* rhombohedral ZnSiN2 in R3m: PBEsol+D3 hole mass (harmonic mean over directions) 0.624 m_e, shear modulus (Hill average) 82.63 GPa, Young's modulus (Hill average) 216.3 GPa, elastic constant C11 331.4 GPa, elastic constant C12 135.3 GPa
* orthorhombic ordered Ba0.5Sr0.5Hf0.5Zr0.5O3 in Pmmm, uniaxially strained by -0.5% along [001]: DFT-r2SCAN (remark: doubtful) hole mass (harmonic mean over directions) 1.292 m_e